DFT results

## δ-ZrH₂
PBEsol results
remark: doubtful: the cell is unstable against strain in DFT
elastic modulus C11: 93.13 GPa
elastic modulus C12: 167.9 GPa
elastic modulus C44: -34.30 GPa

## ordered W₀.₅Mo₀.₅O₃ in P4/mmm
r²SCAN results
calculated band gap: 0.2 eV

## rhombohedral In₂O₃, +2% (0001) biaxial strain
PET-OMat-S+D3(BJ) (machine-learned potential) results
strain energy: 9.291 meV per atom
average in-plane stress (σxx + σyy)/2 (tensile > 0): 5.614 GPa

## Cd6SSe5 in P3m1
PET-MAD-S 1.6 (machine-learned potential) results
E_f: -0.8 eV atom⁻¹